Calculated properties

crystal & method & shortest nearest-neighbour distance across the interface [angstrom] & dipole potential step across the interface [eV] \\
\hline
film of orthorhombic MoP$_{2}$ (010) on rhombohedral BaTiF$_{6}$ (11$\bar{2}$0) & r2SCAN+rVV10 & 2.86 & 0.00274 \\